* Ca2YSbO6 [R3]: HSE theoretical least direct gap 5.88 eV, theoretical band gap with spin-orbit coupling 5.63 eV, theoretical least direct gap with spin-orbit coupling 5.87 eV
* CsNaHgF6 [P312, #149]: HSE theoretical least direct gap 2.60 eV, theoretical band gap with spin-orbit coupling 2.54 eV